First-principles data

When Si: the Si(001) surface with 2 F and 1 O added, structure ea8d0f is calculated with PBEsol, the energy relative to the initial configuration is -1.66 eV.